[PBEsol on HSE06 geometries] wurtzite GaN (P63mc), Mn on Ga's site next to interstitial F, charge +2, spin 1/2, about Cs symmetry, nucleus: Ga with 4 N at 1.93 to 1.99 Å, 3.19 Å from the atom with the most spin, mean of 2 alike (remark: may be spin-contaminated; the isotropic part lacks core polarization): gallium-69 contact hyperfine constant = 54.5 MHz, anisotropic part (A∥ − a_iso)/2 of the ⁶⁹Ga hyperfine interaction = 4.66 MHz